* Co₁₆Ni₂P₉ [P1], well-separated dopants: DFT (r2SCAN) (remark: doubtful) d_min(Ni–Ni) 3.781 angstrom